Calculated properties

Formula; Case; Theory; Remark; Charge state stable throughout the band gap of In₀.₅Ga₀.₅As [e]
interstitial H near the interface of Al2O3 on As-terminated In0.5Ga0.5As(001); in In₀.₅Ga₀.₅As at a distance of 1.6 Å from its lower As-terminated (001) interface with Al₂O₃ (no. 2), 1-fold As-coordinated at q = +1, 1-fold at q = -1; HSE06; "one site in one model; shallow levels aren't counted"; 1